GGA-PBEsol predicts that cubic Sr2CuSbO6 in Fm-3m (+2% uniaxial strain parallel to [001]) has a cell volume per atom of 12.3 Å^3/atom.
r²SCAN gives cubic K3Sb in Fm-3m (at 3 GPa) a lowest ω_opt(Γ) (< 0 if imaginary) of 85.78 cm^-1.
rev-vdW-DF2 predicts that hexagonal TiReSe4 in P-6m2 (at 2 GPa) has a cell volume per atom of 20.2 Å^3/atom.
GGA-PBE predicts that a sheet of CrMoO6 has a density of states within about 0.2 eV of the Fermi energy of 0.124 states/eV per atom.
WC predicts that orthorhombic Hf2TaMoSi4 in Pmm2 (remark: doubtful: it includes the strain energy of another functional's geometry) has a ΔE_f of -0.37 eV/atom.
PET-OMat-S (machine-learned potential) gives trigonal ZrW5N6 in P-31m a Voigt–Reuss–Hill shear modulus of 219.9 GPa, a polycrystalline Young's modulus (Hill) of 544.8 GPa, a C11 of 567.1 GPa, a C12 of 247.4 GPa, a C13 of 183.5 GPa and a C33 of 778.4 GPa.
GFN1-xTB (tight binding) predicts that hexagonal boron nitride (-2% uniaxial strain parallel to [11-20]) has a strain-induced change in total energy of 9.188 meV atom⁻¹ and a uniaxial normal stress (compression negative) of -16.17 GPa.
GGA-PBEsol gives tetragonal Al2GaAs3 in I-4m2 a ΔE_f of -0.39 eV/atom.
GGA-PBEsol gives rhombohedral sodium scandium tetrafluoride (NaScF4) in R-3m (remark: doubtful) a hole effective mass (harmonic mean over directions) of 2.545 m0.
PBE+D3 gives rhombohedral CdSnPAs in R3m (-0.8% uniaxial strain parallel to [0001]) a density of states within about 0.2 eV of the Fermi energy of 0.234 states/eV per atom, a mean carrier speed at the Fermi energy of 3.564 10⁵ m/s, a strain-induced change in total energy of 0.385 meV atom⁻¹ and a uniaxial normal stress (compression negative) of -0.591 GPa.
HSE06@PBE gives monoclinic ordered Sn0.75Si0.25O2 in P2/m (at 10 GPa) a calculated min. direct gap of 3.822 eV.
r²SCAN gives β-Zn2V2O7 in C2/m (-2.4% uniaxial strain along [100]) a strain-induced change in total energy of 1.544 meV atom⁻¹ and a uniaxial normal stress (compression negative) of -1.694 GPa.